Calculated properties

Compound & Space group & Functional & Remark & Formation energy [eV per atom] & experimental value \\
\hline
WV3Si2Ge2 & Pm & DFT (PBEsol) & - & -0.22 & - \\
C5 Si4 Ta1 & P3m1, no. 156 & MACE-MPA-0 (machine-learned potential) & - & -0.14 & - \\
Sc2AlAs3 & P-6m2 & DFT (PBE) & doubtful: it includes the strain energy of another functional's geometry & -0.85 & - \\
Mn1 O2 Zn1 & P$\bar{6}$m2, no. 187 & vdW-DF-cx & not the ground state & -1.51 & - \\
Bi2 Ge1 Se2 Te2 & Imm2, no. 44 & optB88-vdW & - & -0.15 & - \\
Mg1 O4 Os1 Sr1 & I4mm, no. 107 & DFT (PBE) & doubtful: it includes the strain energy of another functional's geometry & -1.79 & - \\
Al2 In1 P3 & P3m1, no. 156 & DFT (PBE) & doubtful: it includes the strain energy of another functional's geometry & 0.10 & - \\
Bi1 Br1 Se1 & Pnma, no. 62 & DFT-LDA & doubtful: it includes the strain energy of another functional's geometry & -0.67 & - \\
Ti3C2Si & P63/mmc & DFT (PBE) & - & -0.88 & - \\
GeSb2Te4 & R3m & DFT (PBE) & doubtful: it includes the strain energy of another functional's geometry & -0.10 & GeSb2Te4 (phase not stated): formation enthalpy -0.136 eV/atom \\
Ta1 W1 & P4/nmm, no. 129 & DFT (PBEsol) & doubtful: it includes the strain energy of another functional's geometry & -0.07 & - \\
Nb1 Ru3 Ta1 Ti1 & Pmm2, no. 25 & PET-OMAD-S (machine-learned potential) & - & -0.41 & - \\
C1 Ge1 Pb2 & P6$_3$mc, no. 186 & LAK & doubtful: it includes the strain energy of another functional's geometry & 1.03 & - \\
In1 S1 Sb1 Te2 & R3m, no. 160 & SevenNet-0+D3(BJ) (machine-learned potential) & - & -0.33 & - \\
Ba1 Hf1 O6 Sr1 Zr1 & F$\bar{4}$3m, no. 216 & DFT (PBEsol) & - & -3.44 & - \\
Nb1 O6 Sr2 Zr1 & I4/m, no. 87 & DFT (PBEsol) & - & -3.13 & - \\
rocksalt HfC & Fm$\bar{3}$m, no. 225 & DFT-LDA & - & -1.04 & formation enthalpy -230.1 kJ/mol (298 K) \\
Lu1 V1 & R$\bar{3}$m, no. 166 & MACE-MPA-0 (machine-learned potential) & not the ground state & 0.60 & - \\
O4 Si1 Sn1 & R$\bar{3}$m, no. 166 & SCAN & doubtful: it includes the strain energy of another functional's geometry & -2.03 & - \\
O3 Sr1 Ti1 & Amm2, no. 38 & DFT (PBEsol) & doubtful: it includes the strain energy of another functional's geometry & -3.23 & O3 Sr1 Ti1 (Pm-3m): formation enthalpy -1672.4 kJ/mol (298 K) \\
Cd1 Cl1 In1 S2 & P2/m, no. 10 & WC & - & -0.63 & - \\
Ag2 F7 Ni1 V1 & Imma, no. 74 & PBE+U & - & -2.27 & - \\
Al2 As1 P1 & R3m, no. 160 & DFT (PBE) & - & -0.55 & - \\
Ag1 K5 S3 & P$\bar{6}$2m, no. 189 & PBE+D4 & doubtful: it includes the strain energy of another functional's geometry & -0.81 & - \\